A C atom (in CH3Cl3MoO; bonded to 3 H and O) of the adsorbed product of the step O-MoCl4* + MeOH → O-MoCl3(OMe)* + HCl (earlier: MoCl5 binds at O-H and loses Cl as HCl) on α-cristobalite SiO2(101) slab with single (Q3) silanols at a coverage of 4.9 nm⁻² (surface coverage 0.61 nm⁻²) was studied in r2SCAN ΔSCF on r2SCAN+rVV10 geometries (remark: not checked against measurements; the product may have lower forms), where its C 1s CLS (reference: C bonded to 3 H and O in gas-phase MeOH) equals -0.05 eV, its initial-state part of the C 1s shift (relative to C bonded to 3 H and O in gaseous MeOH) equals 1.33 eV and its final-state (screening) part of the C 1s shift (relative to C bonded to 3 H and O in gaseous MeOH) equals -1.38 eV.